Computed values

| formula | case | method | remark | ΔE_vac relative to the adsorbate-free surface [eV] |
|---|---|---|---|---|
| bare monoclinic-phase HfO₂ (-111) substrate | intact adsorbed Hf(NMe2)4, coverage 0.76 per nm² | r²SCAN on r²SCAN+rVV10 geometries | - | -0.53 |
| hydroxylated α-cristobalite SiO₂(101) (single silanols, 4.9 OH/nm²) | reacted bis(N,N'-diisopropylacetamidinato)magnesium (turned into C16H36MgN4 (with H2 from the slab, on O)), coverage 0.61 per nm² | r²SCAN on r²SCAN+rVV10 geometries | other products may be lower | -1.57 |
| non-crystalline Al₂O₃ carrying 7.2 OH per nm² of surface | reacted atomic O (turned into HO2 (with OH from the slab, on Al)), coverage 0.90 per nm² | r²SCAN on r²SCAN+rVV10 geometries | one small patch, and a learned potential made the glass; the surface is metastable, as it has a lower form; other products may be lower | 0.19 |
| adsorbate-free Si(100) with buckled Si-Si dimers in a p(2×2) arrangement | intact adsorbed BMe3, coverage 0.85 per nm² | r²SCAN on r²SCAN+rVV10 geometries | at best metastable, as a reacted form is lower | 0.34 |